DFT results

m-HfO2, Si_Hf–W_Hf pair, charge 0, spin 1, about C1 symmetry, nucleus: W with 7 O at 2.03 to 2.36 Å, part of the defect and with the most spin by HSE06 (remark: transition-metal guests' couplings missed their lab check; much of the isotropic part may be the PAW potential's error; the PAW potential made test molecules' isotropic parts too large; the orbital term is left out, and may be large; the isotropic part lacks core polarization; in a test radical the isotropic part was over 25% off the all-electron value) -> ¹⁸³W Fermi contact coupling a_iso -149 MHz